With GGA-PBEsol, we obtain for a neutral potassium vacancy defect (site 1 of 3) in tetragonal Nb2TaK3O9 [P4mm] (30-atom cell, from the pure elements) a formation enthalpy of 4.53 eV.
Calculations on a neutral oxygen vacancy defect (site 5 of 10) in monoclinic NbAlLu4O10 [Cc] (32-atom cell, from the pure elements) with GGA-PBE yield a formation enthalpy of 5.85 eV.
Calculations on the neutral scandium self-interstitial in rhombohedral scandium oxide [R-3c] (40-atom cell, O-rich) with GGA-PBE (remark: doubtful: it includes the strain energy of another functional's geometry) yield a formation enthalpy of 11.76 eV.
Calculations on a neutral antimony vacancy defect in rhombohedral GST124 [R-3m] (28-atom cell, from the pure elements) with MACE-MPA-0 (machine-learned potential) yield a formation enthalpy of 0.38 eV.
With MACE-MPA-0 (machine-learned potential), we obtain for a neutral interstitial lithium atom in hexagonal In2CaAs2 [P63/mmc] (30-atom cell, from the pure elements) a formation enthalpy of -0.42 eV.
Calculations on a neutral oxygen vacancy defect (site 1 of 7) in monoclinic Ti2La2SiO9 [C2/m] (28-atom cell, from the pure elements) with GGA-PBE (remark: doubtful: it includes the strain energy of another functional's geometry) yield a formation enthalpy of 5.19 eV.
With GGA-PBE, we obtain for a neutral oxygen vacancy defect (4-fold site) in trigonal lanthanum yttrium oxide [P3m1] (30-atom cell, from the pure elements) (remark: doubtful: it includes the strain energy of another functional's geometry) a formation enthalpy of 6.48 eV.
With r²SCAN, we obtain for a neutral Gd interstitial in GdSb [Fm-3m] (32-atom cell, Sb-rich) (remark: doubtful: it includes the strain energy of another functional's geometry) a formation enthalpy of 6.85 eV.